Relaxed structures from a DFT study of Co on Al's site at the antiphase boundary on (112) in NiAl (Pm-3m)

They can include metastable forms and reference structures, such as a clean host or a free molecule. Learned potentials proposed many of the starting structures, and made any amorphous part.

A guest at one site (Al83CoNi84, net moment 2.4 μB), relaxed in r2SCAN:
168
Lattice="8.1003 0 0 0 9.9208 0 -2.0251 -2.4997 24.6949" pbc="T T T"
Co 2.025 0.836 0.511
Al 6.075 0.836 0.509
Ni 2.025 3.324 0.509
Ni 6.075 3.314 0.508
Al 2.025 5.797 0.509
Al 6.075 5.797 0.509
Ni 2.025 8.271 0.514
Ni 6.075 8.28 0.518
Ni 0.001 1.658 1.675
Ni 4.051 1.659 1.676
Al -0.003 4.143 1.677
Al 4.054 4.144 1.677
Ni 0.001 6.623 1.678
Ni 4.05 6.624 1.678
Al 0.012 9.11 1.671
Al 4.038 9.11 1.671
Ni 6.075 -0.001 2.845
Al 2.026 2.473 2.829
Al 6.076 2.478 2.84
Ni 2.025 4.958 2.847
Al 2.025 7.44 2.849
Al 6.076 7.445 2.845
Ni 2.025 0.002 2.85
Ni 6.076 4.963 2.851
Al -0.003 0.829 4.019
Al 4.054 0.83 4.018
Ni 0.003 3.304 4.007
Ni 4.048 3.304 4.006
Al 0.001 5.79 4.016
Al 4.05 5.79 4.016
Ni 0.001 8.267 4.008
Ni 4.051 8.267 4.008
Ni 2.026 1.664 5.181
Ni 6.076 1.662 5.188
Al 2.026 4.141 5.179
Al 6.076 4.139 5.18
Ni 2.026 6.622 5.19
Ni 6.076 6.62 5.189
Al 2.025 9.105 5.175
Al 6.076 9.101 5.182
Ni 0.001 0.011 6.358
Ni 4.05 0.012 6.358
Al 0.001 2.486 6.36
Al 4.05 2.486 6.36
Ni 0.001 4.973 6.358
Ni 4.05 4.973 6.357
Al 0 7.447 6.359
Al 4.051 7.447 6.359
Al 2.025 0.842 7.521
Al 6.075 0.839 7.523
Ni 2.026 3.325 7.506
Ni 6.076 3.322 7.508
Al 2.026 5.801 7.523
Al 6.075 5.799 7.523
Ni 2.026 8.285 7.504
Ni 6.076 8.281 7.509
Al 0 -0.849 8.7
Al 4.051 -0.849 8.7
Ni 0 1.642 8.729
Ni 4.051 1.643 8.729
Al 0.001 4.11 8.701
Al 4.051 4.111 8.7
Ni 0 6.603 8.729
Ni 4.051 6.604 8.728
Ni 2.025 0.037 9.809
Ni 6.075 0.037 9.815
Al 2.026 2.551 9.837
Al 6.075 2.55 9.838
Ni 2.026 4.999 9.81
Ni 6.076 4.998 9.813
Al 2.026 7.512 9.837
Al 6.075 7.511 9.839
Al 0.001 0.665 10.988
Al 4.049 0.667 10.988
Al 0.001 5.626 10.988
Al 4.05 5.627 10.988
Ni 0 3.134 11.105
Ni 4.051 3.136 11.106
Ni 0 8.095 11.103
Ni 4.051 8.097 11.104
Ni 2.024 -0.654 12.271
Ni 6.076 -0.656 12.272
Ni 2.025 4.307 12.27
Ni 6.076 4.305 12.272
Al 2.024 1.816 12.388
Al 6.076 1.813 12.388
Al 2.025 6.776 12.388
Al 6.076 6.774 12.388
Al 0 -0.07 13.539
Al 4.05 -0.071 13.537
Al 0 4.891 13.539
Al 4.05 4.889 13.538
Ni 0 2.444 13.565
Ni 4.05 2.441 13.563
Ni 0 7.404 13.563
Ni 4.05 7.402 13.563
Ni 2.025 0.838 14.647
Ni 6.075 0.837 14.648
Ni 2.025 5.799 14.647
Ni 6.075 5.798 14.647
Al 2.025 3.33 14.676
Al 6.075 3.329 14.676
Al 2.025 8.29 14.676
Al 6.075 8.289 14.676
Ni 0 -0.841 15.871
Ni 4.049 -0.842 15.868
Al 0 1.641 15.854
Al 4.05 1.641 15.852
Ni 0 4.118 15.87
Ni 4.05 4.119 15.869
Al 0 6.602 15.853
Al 4.05 6.602 15.853
Al 2.025 -0.005 17.016
Al 6.075 -0.005 17.016
Ni 2.025 2.469 17.02
Ni 6.074 2.468 17.021
Al 2.025 4.956 17.015
Al 6.075 4.955 17.016
Ni 2.025 7.43 17.02
Ni 6.075 7.429 17.02
Al -0.001 -1.663 18.197
Al 4.05 -1.661 18.196
Ni -0.001 0.817 18.192
Ni 4.049 0.82 18.188
Al -0.001 3.298 18.195
Al 4.05 3.3 18.195
Ni -0.001 5.777 18.19
Ni 4.05 5.779 18.188
Ni 2.024 -0.825 19.365
Ni 6.075 -0.825 19.365
Al 2.025 1.649 19.362
Al 6.075 1.649 19.362
Ni 2.024 4.134 19.365
Ni 6.075 4.134 19.366
Al 2.024 6.611 19.361
Al 6.075 6.611 19.361
Al 0 -0.006 20.539
Al 4.05 -0.001 20.531
Ni 0 2.477 20.526
Ni 4.05 2.479 20.527
Al -0.001 4.959 20.534
Al 4.05 4.96 20.533
Ni 0 7.435 20.536
Ni 4.05 7.437 20.528
Al 2.028 -1.657 21.698
Al 6.072 -1.657 21.698
Ni 2.025 0.823 21.703
Ni 6.075 0.823 21.704
Al 2.024 3.303 21.701
Al 6.075 3.303 21.701
Ni 2.022 5.787 21.704
Ni 6.077 5.786 21.705
Ni 0 -0.833 22.867
Ni 4.05 -0.828 22.869
Al 4.05 1.647 22.871
Al 0 1.651 22.866
Ni 0 4.134 22.867
Ni 4.05 4.128 22.863
Al 0 6.618 22.886
Al 4.05 6.612 22.876
Al 2.013 -0.017 24.043
Al 6.088 -0.018 24.043
Ni 2.024 2.468 24.035
Ni 6.076 2.468 24.035
Al 2.028 4.949 24.037
Al 6.072 4.949 24.037
Ni 2.025 7.434 24.037
Ni 6.074 7.433 24.036

A guest at one site (Al83CoNi84, net moment 2.1 μB), relaxed in r2SCAN:
168
Lattice="8.1003 0 0 0 9.9208 0 -2.0251 -2.4997 24.6949" pbc="T T T"
Al 2.025 0.843 0.512
Al 6.076 0.842 0.513
Ni 2.025 3.324 0.515
Ni 6.074 3.323 0.517
Al 2.025 5.803 0.51
Al 6.075 5.802 0.511
Ni 2.025 8.284 0.515
Ni 6.075 8.283 0.515
Ni 0 1.671 1.686
Ni 4.05 1.67 1.684
Al 0 4.151 1.683
Al 4.05 4.151 1.682
Ni 0 6.631 1.681
Ni 4.05 6.632 1.682
Al 0 9.113 1.685
Al 4.05 9.112 1.685
Ni 2.025 0.022 2.86
Ni 6.076 0.022 2.859
Al 2.025 2.5 2.855
Al 6.076 2.5 2.856
Ni 2.026 4.982 2.854
Ni 6.075 4.981 2.854
Al 2.025 7.463 2.854
Al 6.076 7.462 2.855
Al 0 0.85 4.034
Al 4.051 0.851 4.032
Ni 0 3.328 4.023
Ni 4.05 3.329 4.021
Al 0 5.813 4.024
Al 4.05 5.812 4.028
Ni 0 8.29 4.025
Ni 4.05 8.288 4.026
Ni 2.025 1.687 5.201
Ni 6.076 1.687 5.202
Al 2.026 4.167 5.192
Al 6.075 4.167 5.192
Ni 2.026 6.647 5.196
Ni 6.076 6.648 5.197
Al 2.025 9.129 5.2
Al 6.076 9.129 5.2
Ni 0 0.041 6.393
Ni 4.05 0.039 6.383
Al 0 2.514 6.375
Al 4.05 2.512 6.375
Ni 0 5.006 6.362
Ni 4.05 5.004 6.373
Al 0 7.481 6.375
Al 4.05 7.478 6.383
Al 2.029 0.871 7.547
Al 6.072 0.87 7.547
Ni 2.024 3.355 7.518
Ni 6.077 3.354 7.518
Al 2.026 5.836 7.535
Al 6.074 5.835 7.535
Ni 2.015 8.322 7.533
Ni 6.085 8.321 7.533
Al 4.05 -0.816 8.733
Ni 0.001 1.683 8.725
Al 4.05 4.132 8.708
Al 0 4.155 8.7
Ni 4.05 6.63 8.747
Ni 0 6.656 8.726
Al 0 -0.784 8.772
Ni 4.051 1.666 8.752
Ni 2.014 5.036 9.825
Ni 6.085 5.034 9.824
Ni 2.007 0.102 9.864
Ni 6.092 0.099 9.863
Al 2.01 2.585 9.851
Al 6.092 2.583 9.851
Al 2.017 7.555 9.86
Al 6.083 7.553 9.859
Al 4.05 0.652 11.016
Al 4.05 5.601 10.986
Al -0.001 5.69 10.982
Co 0 0.785 11.097
Ni 4.051 3.12 11.087
Ni 0.001 3.244 11.089
Ni 4.05 8.051 11.095
Ni -0.002 8.158 11.129
Ni 2.098 -0.749 12.283
Ni 6.001 -0.748 12.284
Al 1.964 1.733 12.343
Al 6.136 1.733 12.344
Ni 2.05 4.259 12.271
Ni 6.052 4.26 12.27
Al 2.04 6.721 12.387
Al 6.061 6.722 12.387
Al 0 -0.105 13.403
Ni 4.05 2.386 13.496
Al 0 4.853 13.51
Al 4.051 4.859 13.535
Ni 0 7.35 13.54
Al 4.05 -0.086 13.563
Ni 0 2.426 13.558
Ni 4.05 7.399 13.55
Ni 2.01 0.802 14.635
Ni 6.09 0.802 14.636
Al 2.036 3.288 14.649
Al 6.064 3.287 14.649
Ni 2.028 5.761 14.642
Ni 6.072 5.761 14.642
Al 2.019 8.257 14.664
Al 6.081 8.257 14.664
Ni 0 -0.854 15.809
Al 0 1.611 15.835
Al 4.05 1.614 15.827
Ni 0 4.078 15.84
Al 0 6.573 15.836
Al 4.05 6.572 15.842
Ni 4.05 -0.876 15.873
Ni 4.05 4.086 15.857
Al 2.02 -0.032 17.001
Al 6.08 -0.033 17.001
Ni 2.027 2.442 17.002
Ni 6.073 2.441 17.002
Al 2.023 4.926 17.002
Al 6.077 4.926 17.002
Ni 2.023 7.402 17.005
Ni 6.077 7.401 17.005
Al 0 -1.678 18.169
Al 4.05 -1.687 18.189
Ni 0 0.802 18.177
Ni 4.05 0.794 18.169
Al 0 3.279 18.179
Al 4.05 3.275 18.184
Ni 0 5.761 18.173
Ni 4.05 5.753 18.182
Al 2.026 1.633 19.348
Al 6.074 1.632 19.348
Al 2.023 6.594 19.349
Al 6.077 6.594 19.35
Ni 2.021 -0.844 19.354
Ni 6.078 -0.844 19.353
Ni 2.024 4.117 19.355
Ni 6.076 4.117 19.355
Al -0.001 -0.014 20.521
Al 4.05 -0.018 20.52
Ni 0 2.466 20.52
Ni 4.05 2.461 20.521
Al 0 4.947 20.521
Al 4.05 4.942 20.524
Ni 0 7.429 20.52
Ni 4.05 7.42 20.523
Al 2.025 -1.667 21.694
Al 6.075 -1.667 21.693
Ni 2.025 0.813 21.693
Ni 6.074 0.813 21.693
Al 2.025 3.293 21.693
Al 6.075 3.293 21.694
Ni 2.025 5.774 21.694
Ni 6.076 5.774 21.694
Ni 0 -0.838 22.862
Ni 4.05 -0.84 22.863
Al 0 1.642 22.865
Al 4.05 1.64 22.866
Ni 0 4.123 22.86
Ni 4.05 4.12 22.864
Al 0 6.604 22.865
Al 4.05 6.602 22.867
Al 2.025 -0.008 24.036
Al 6.075 -0.008 24.037
Ni 2.025 2.472 24.034
Ni 6.075 2.473 24.036
Al 2.025 4.953 24.036
Al 6.076 4.953 24.036
Ni 2.025 7.433 24.036
Ni 6.076 7.433 24.036

A guest at one site (Al83CoNi84, net moment 2.4 μB), relaxed in r2SCAN:
168
Lattice="8.1003 0 0 0 9.9208 0 -2.0251 -2.4997 24.6949" pbc="T T T"
Al 2.025 0.833 0.51
Al 6.075 0.834 0.509
Ni 2.025 3.314 0.516
Ni 6.075 3.315 0.512
Al 2.025 5.792 0.513
Al 6.075 5.794 0.511
Ni 2.025 8.273 0.515
Ni 6.075 8.275 0.513
Ni 0 1.656 1.679
Ni 4.051 1.656 1.68
Al 0 4.136 1.682
Al 4.05 4.137 1.682
Ni 0 6.615 1.682
Ni 4.051 6.616 1.681
Al 0 9.097 1.68
Al 4.05 9.097 1.68
Ni 6.075 0.002 2.849
Al 6.076 2.483 2.849
Ni 2.025 -0.002 2.852
Al 2.025 2.479 2.853
Ni 2.025 4.958 2.858
Ni 6.075 4.964 2.853
Al 2.025 7.438 2.853
Al 6.076 7.442 2.85
Al 0.001 0.826 4.019
Al 4.05 0.827 4.019
Ni 0.002 3.303 4.018
Ni 4.049 3.304 4.017
Al 0.001 5.784 4.026
Al 4.05 5.785 4.026
Ni 0.001 8.263 4.017
Ni 4.05 8.263 4.016
Ni 2.026 1.651 5.198
Ni 6.076 1.657 5.187
Al 2.025 4.13 5.201
Al 6.076 4.139 5.187
Ni 2.026 6.612 5.196
Ni 6.076 6.622 5.191
Al 2.025 9.096 5.187
Al 6.075 9.1 5.185
Ni 0.002 0.006 6.361
Ni 4.048 0.007 6.36
Al -0.002 2.479 6.362
Al 4.052 2.48 6.361
Ni 0.001 4.96 6.373
Ni 4.05 4.961 6.373
Al 0.001 7.437 6.365
Al 4.05 7.438 6.365
Al 2.025 0.839 7.542
Al 6.075 0.836 7.528
Ni 2.026 3.302 7.529
Ni 6.076 3.32 7.512
Al 2.025 5.789 7.533
Al 6.075 5.79 7.53
Ni 2.025 8.281 7.509
Ni 6.075 8.276 7.505
Al -0.003 -0.861 8.7
Al 4.054 -0.86 8.7
Ni 0.001 1.634 8.715
Ni 4.049 1.635 8.715
Al 0.016 4.086 8.723
Al 4.035 4.087 8.723
Ni -0.002 6.588 8.728
Ni 4.053 6.588 8.728
Ni 2.025 0.004 9.815
Ni 6.076 0.027 9.813
Al 6.075 2.538 9.837
Ni 2.025 4.969 9.824
Ni 6.075 4.985 9.817
Al 2.025 7.488 9.829
Al 6.075 7.502 9.839
Co 2.025 2.496 9.907
Al 0.004 0.685 10.974
Al 4.047 0.685 10.973
Al 0.003 5.638 10.991
Al 4.047 5.639 10.991
Ni -0.012 3.16 11.106
Ni 4.063 3.159 11.107
Ni 0.007 8.108 11.101
Ni 4.043 8.108 11.101
Ni 2.025 -0.623 12.273
Ni 6.075 -0.649 12.266
Al 2.025 1.875 12.311
Ni 6.076 4.31 12.271
Ni 2.025 4.353 12.287
Al 6.075 1.822 12.386
Al 2.026 6.81 12.389
Al 6.075 6.782 12.392
Al -0.004 -0.062 13.527
Al 4.053 -0.061 13.527
Al -0.005 4.897 13.539
Al 4.056 4.898 13.539
Ni 0.004 2.446 13.559
Ni 4.045 2.446 13.56
Ni -0.004 7.411 13.564
Ni 4.054 7.412 13.565
Ni 6.075 0.842 14.646
Ni 2.025 0.864 14.606
Ni 2.025 5.812 14.64
Al 2.025 3.342 14.666
Al 6.075 3.334 14.675
Ni 6.075 5.803 14.65
Al 2.025 8.309 14.67
Al 6.075 8.297 14.675
Al 0.003 1.647 15.846
Al 4.046 1.648 15.846
Ni -0.001 -0.833 15.863
Ni 4.05 -0.833 15.862
Ni 0 4.125 15.868
Ni 4.05 4.126 15.868
Al 0 6.609 15.85
Al 4.05 6.609 15.85
Al 2.025 0.006 17.001
Al 6.075 -0.001 17.012
Ni 2.024 2.479 17.011
Ni 6.075 2.471 17.014
Al 2.025 4.963 17.011
Al 6.075 4.958 17.015
Ni 2.025 7.438 17.008
Ni 6.075 7.43 17.019
Al 0.001 -1.657 18.189
Al 4.049 -1.657 18.189
Ni 0.001 0.822 18.183
Ni 4.048 0.822 18.182
Al 0 3.302 18.192
Al 4.05 3.302 18.192
Ni 0 5.783 18.187
Ni 4.049 5.783 18.187
Ni 2.025 -0.821 19.359
Ni 6.075 -0.825 19.362
Al 2.025 1.654 19.354
Al 6.075 1.651 19.356
Ni 2.025 4.139 19.362
Ni 6.075 4.135 19.364
Al 2.025 6.616 19.355
Al 6.075 6.612 19.358
Al 0 -0.002 20.527
Al 4.05 -0.002 20.526
Ni 0 2.476 20.526
Ni 4.05 2.477 20.526
Al 0 4.958 20.529
Al 4.05 4.958 20.529
Ni 0 7.437 20.526
Ni 4.05 7.438 20.526
Al 2.025 -1.657 21.696
Al 6.075 -1.659 21.697
Ni 2.025 0.823 21.697
Ni 6.075 0.821 21.699
Al 2.025 3.302 21.698
Al 6.075 3.301 21.699
Ni 2.025 5.784 21.698
Ni 6.075 5.781 21.7
Ni 0.001 -0.836 22.864
Ni 4.05 -0.836 22.863
Al 0 1.644 22.868
Al 4.05 1.645 22.867
Ni 0 4.124 22.867
Ni 4.05 4.124 22.865
Al 0 6.605 22.868
Al 4.05 6.605 22.867
Al 2.025 -0.011 24.036
Al 6.076 -0.011 24.037
Ni 2.025 2.469 24.037
Ni 6.075 2.469 24.038
Al 2.025 4.949 24.037
Al 6.075 4.949 24.038
Ni 2.025 7.43 24.035
Ni 6.075 7.429 24.036

A guest at one site (Al83CoNi84, net moment 2.4 μB), relaxed in r2SCAN:
168
Lattice="8.1003 0 0 0 9.9208 0 -2.0251 -2.4997 24.6949" pbc="T T T"
Al 2.025 0.84 0.512
Al 6.075 0.84 0.512
Ni 2.025 3.321 0.515
Ni 6.074 3.32 0.515
Al 2.025 5.801 0.511
Al 6.075 5.801 0.511
Ni 2.025 8.282 0.515
Ni 6.075 8.282 0.515
Ni 0 1.662 1.686
Ni 4.05 1.669 1.679
Al 0 4.145 1.683
Al 4.05 4.149 1.681
Ni 0 6.622 1.682
Ni 4.051 6.628 1.68
Al 0 9.104 1.687
Al 4.05 9.109 1.683
Ni 2.024 0.016 2.853
Ni 6.077 0.015 2.853
Al 2.025 2.493 2.853
Al 6.076 2.493 2.853
Ni 2.025 4.974 2.852
Ni 6.076 4.974 2.852
Al 2.024 7.455 2.852
Al 6.077 7.455 2.852
Al 0 0.836 4.038
Al 4.051 0.845 4.02
Ni 0 3.316 4.017
Ni 4.05 3.325 4.013
Al 0 5.802 4.027
Al 4.05 5.807 4.022
Ni 0 8.275 4.033
Ni 4.05 8.281 4.016
Ni 2.027 1.676 5.195
Ni 6.074 1.676 5.196
Al 2.024 4.157 5.187
Al 6.076 4.157 5.187
Ni 2.023 6.64 5.197
Ni 6.078 6.64 5.198
Al 2.028 9.118 5.185
Al 6.074 9.118 5.185
Ni 0.001 0.014 6.39
Ni 4.051 0.035 6.362
Al 0 2.499 6.364
Al 4.05 2.503 6.365
Ni 0 4.991 6.369
Ni 4.05 4.992 6.357
Al 0 7.465 6.393
Al 4.05 7.467 6.37
Al 6.085 0.85 7.531
Al 2.016 0.85 7.531
Ni 2.027 3.335 7.509
Ni 6.074 3.335 7.509
Al 2.029 5.814 7.528
Al 6.071 5.813 7.528
Ni 2.03 8.303 7.51
Ni 6.07 8.301 7.51
Co 0 -0.848 8.73
Al 4.05 -0.831 8.701
Ni 0.001 1.659 8.732
Ni 4.05 1.66 8.726
Al 0 4.117 8.704
Al 4.051 4.13 8.7
Ni 0 6.594 8.743
Ni 4.05 6.625 8.736
Ni 2.035 0.066 9.807
Ni 6.065 0.063 9.806
Al 2.032 2.575 9.841
Al 6.069 2.574 9.841
Ni 2.03 5.023 9.814
Ni 6.071 5.022 9.813
Al 2.008 7.545 9.834
Al 6.092 7.544 9.835
Al -0.001 0.617 10.96
Al 4.051 0.677 10.984
Al 0 5.592 10.995
Al 4.051 5.638 10.986
Ni 0 3.094 11.109
Ni 4.051 3.15 11.11
Ni 0 8.054 11.121
Ni 4.051 8.102 11.097
Ni 2.021 -0.673 12.26
Ni 6.08 -0.673 12.259
Ni 2.012 4.29 12.265
Ni 6.088 4.29 12.265
Al 2.009 1.796 12.378
Al 6.091 1.796 12.379
Al 2.017 6.758 12.377
Al 6.083 6.758 12.378
Al 0 -0.078 13.53
Al 4.05 -0.091 13.525
Ni 4.05 2.414 13.543
Al 0 4.882 13.546
Al 4.05 4.866 13.524
Ni 4.05 7.38 13.546
Ni 0 2.439 13.57
Ni 0 7.397 13.563
Ni 2.026 0.822 14.64
Ni 6.074 0.822 14.64
Ni 2.029 5.784 14.641
Ni 6.071 5.784 14.641
Al 2.029 3.314 14.669
Al 6.071 3.314 14.669
Al 2.027 8.275 14.669
Al 6.073 8.274 14.669
Al 4.05 1.629 15.843
Al 0 6.589 15.848
Al 4.05 6.59 15.845
Ni 0 -0.854 15.86
Ni 4.05 -0.853 15.859
Al 0 1.626 15.85
Ni 0 4.103 15.867
Ni 4.05 4.108 15.86
Al 2.025 -0.017 17.01
Al 6.075 -0.017 17.01
Ni 2.026 2.458 17.014
Ni 6.074 2.458 17.015
Al 2.026 4.945 17.01
Al 6.074 4.945 17.01
Ni 2.026 7.418 17.014
Ni 6.074 7.418 17.015
Al -0.001 -1.671 18.189
Al 4.05 -1.669 18.188
Ni 0 0.807 18.184
Ni 4.049 0.812 18.182
Al 0 3.288 18.192
Al 4.05 3.291 18.189
Ni 0 5.769 18.185
Ni 4.05 5.771 18.186
Ni 2.024 -0.834 19.362
Ni 6.075 -0.834 19.362
Al 2.025 1.642 19.356
Al 6.075 1.642 19.357
Ni 2.025 4.128 19.362
Ni 6.075 4.126 19.362
Al 2.025 6.604 19.356
Al 6.075 6.603 19.356
Al -0.001 -0.01 20.528
Al 4.05 -0.009 20.527
Ni 0 2.47 20.526
Ni 4.05 2.471 20.525
Al 0 4.951 20.528
Al 4.05 4.952 20.528
Ni 0 7.43 20.526
Ni 4.05 7.431 20.525
Al 2.025 -1.662 21.697
Al 6.075 -1.663 21.699
Ni 2.024 0.818 21.698
Ni 6.075 0.818 21.7
Al 2.025 3.298 21.697
Al 6.075 3.298 21.699
Ni 2.025 5.779 21.698
Ni 6.075 5.779 21.698
Ni 0 -0.837 22.866
Ni 4.05 -0.836 22.866
Al 0 1.644 22.868
Al 4.05 1.645 22.868
Ni 0 4.124 22.865
Ni 4.05 4.125 22.864
Al -0.001 6.605 22.869
Al 4.051 6.605 22.868
Al 2.025 -0.007 24.036
Al 6.075 -0.009 24.039
Ni 2.025 2.473 24.036
Ni 6.075 2.47 24.038
Al 2.025 4.954 24.037
Al 6.075 4.952 24.038
Ni 2.025 7.434 24.036
Ni 6.076 7.432 24.041

A guest at one site (Al83CoNi84, net moment 2.4 μB), relaxed in r2SCAN:
168
Lattice="8.1003 0 0 0 9.9208 0 -2.0251 -2.4997 24.6949" pbc="T T T"
Al 2.037 0.845 0.502
Al 6.063 0.845 0.502
Ni 2.026 3.315 0.51
Ni 6.075 3.315 0.511
Al 2.022 5.799 0.508
Al 6.079 5.799 0.508
Ni 2.026 8.281 0.513
Ni 6.075 8.281 0.513
Ni 0 1.653 1.674
Ni 4.051 1.657 1.677
Al 0.001 4.134 1.67
Al 4.051 4.129 1.661
Ni 0.001 6.617 1.679
Ni 4.051 6.612 1.675
Al 0 9.1 1.676
Al 4.05 9.096 1.68
Ni 2.025 0.005 2.845
Ni 6.076 0.005 2.845
Al 2.022 2.483 2.848
Al 6.079 2.484 2.848
Ni 2.028 4.962 2.844
Ni 6.073 4.963 2.844
Al 2.026 7.444 2.846
Al 6.076 7.444 2.845
Al 0 0.83 4.017
Al 4.05 0.834 4.009
Ni 0.001 3.308 4.011
Ni 4.051 3.31 4.004
Al 0.001 5.788 4.015
Al 4.051 5.79 4.014
Ni 0.001 8.265 4.012
Ni 4.051 8.267 4.014
Ni 2.026 1.662 5.189
Ni 6.075 1.663 5.188
Al 2.026 4.143 5.181
Al 6.075 4.143 5.181
Ni 2.026 6.624 5.189
Ni 6.076 6.624 5.188
Al 2.025 9.105 5.18
Al 6.076 9.105 5.18
Ni 0.001 0.012 6.358
Ni 4.051 0.015 6.353
Al 0 2.487 6.36
Al 4.051 2.489 6.359
Ni 0 4.974 6.358
Ni 4.051 4.976 6.356
Al 0 7.447 6.36
Al 4.051 7.448 6.361
Al 2.025 0.841 7.523
Al 6.076 0.841 7.523
Ni 2.026 3.323 7.508
Ni 6.076 3.324 7.508
Al 2.025 5.8 7.524
Al 6.076 5.801 7.524
Ni 2.025 8.284 7.507
Ni 6.076 8.285 7.507
Al 0 -0.847 8.701
Al 4.051 -0.847 8.699
Ni 0 1.644 8.73
Ni 4.051 1.644 8.728
Al 0 4.113 8.701
Al 4.051 4.113 8.701
Ni 0 6.604 8.73
Ni 4.051 6.605 8.729
Ni 2.025 0.038 9.811
Ni 6.076 0.042 9.811
Al 2.025 2.551 9.838
Al 6.076 2.554 9.84
Ni 2.025 4.998 9.813
Ni 6.076 5.002 9.815
Al 2.025 7.512 9.838
Al 6.076 7.515 9.839
Al 0.001 0.668 10.989
Al 4.049 0.665 10.988
Al 0.001 5.628 10.989
Al 4.049 5.626 10.988
Ni 0.002 3.137 11.107
Ni 4.049 3.134 11.106
Ni 0.002 8.098 11.105
Ni 4.049 8.094 11.104
Ni 2.026 -0.653 12.27
Ni 6.073 -0.656 12.269
Ni 2.027 4.308 12.273
Ni 6.073 4.304 12.271
Al 2.026 1.816 12.389
Al 6.075 1.813 12.388
Al 2.026 6.776 12.388
Al 6.074 6.774 12.387
Al -0.001 -0.073 13.537
Al 4.05 -0.07 13.539
Al -0.001 4.887 13.538
Al 4.05 4.89 13.539
Ni 0 2.439 13.565
Ni 4.05 2.443 13.566
Ni 0 7.4 13.562
Ni 4.051 7.404 13.564
Ni 2.025 0.837 14.649
Ni 6.075 0.837 14.647
Ni 2.025 5.797 14.648
Ni 6.075 5.798 14.647
Al 2.025 3.328 14.678
Al 6.075 3.328 14.676
Al 2.024 8.289 14.676
Al 6.075 8.289 14.676
Ni 0 -0.843 15.869
Ni 4.05 -0.842 15.869
Al 0 1.64 15.854
Al 4.05 1.64 15.854
Ni -0.001 4.117 15.87
Ni 4.05 4.118 15.87
Al 0 6.601 15.852
Al 4.05 6.602 15.853
Al 2.025 -0.008 17.018
Al 6.075 -0.005 17.017
Ni 2.024 2.466 17.024
Ni 6.075 2.47 17.018
Al 2.024 4.954 17.016
Al 6.075 4.955 17.017
Ni 2.024 7.426 17.02
Ni 6.075 7.428 17.019
Al 0 -1.662 18.196
Al 4.049 -1.662 18.196
Ni 0 0.819 18.189
Ni 4.049 0.819 18.188
Al -0.001 3.297 18.197
Al 4.05 3.297 18.197
Ni 0 5.778 18.189
Ni 4.049 5.778 18.188
Ni 2.025 -0.829 19.373
Ni 6.075 -0.826 19.365
Al 2.025 1.647 19.367
Al 6.075 1.651 19.36
Ni 2.025 4.135 19.363
Ni 6.075 4.137 19.365
Al 2.025 6.612 19.363
Al 6.075 6.614 19.362
Al -0.004 -0.003 20.529
Al 4.053 -0.002 20.529
Ni 0 2.476 20.532
Ni 4.05 2.476 20.532
Al 0 4.958 20.531
Al 4.049 4.958 20.531
Ni 0.002 7.439 20.533
Ni 4.047 7.44 20.533
Al 6.075 -1.653 21.706
Al 2.025 -1.648 21.716
Ni 2.025 0.824 21.7
Ni 6.075 0.828 21.703
Al 2.025 3.306 21.697
Al 6.075 3.302 21.701
Ni 2.025 5.79 21.701
Ni 6.075 5.785 21.698
Ni 0 -0.834 22.866
Ni 4.05 -0.833 22.867
Al 0.012 1.636 22.875
Al 4.038 1.637 22.875
Ni 0.001 4.121 22.864
Ni 4.05 4.121 22.863
Al -0.004 6.603 22.869
Al 4.053 6.603 22.869
Co 2.025 -0.009 24.036
Al 6.075 -0.009 24.036
Ni 2.025 2.477 24.033
Ni 6.075 2.468 24.031
Al 2.025 4.951 24.036
Al 6.075 4.951 24.036
Ni 2.025 7.425 24.038
Ni 6.075 7.434 24.041
